r²SCAN run on Co substituting for Al at the Σ3 (112)[1-10] symmetric tilt grain boundary in CsCl-type NiAl, substituting on the most compressed Al site, one solute atom per 0.80 nm² (remark: not checked against measurements; may not be fully relaxed) finished: E_seg vs. substitutional solute in bulk NiAl (E_seg < 0: segregation favored) = 0.02 eV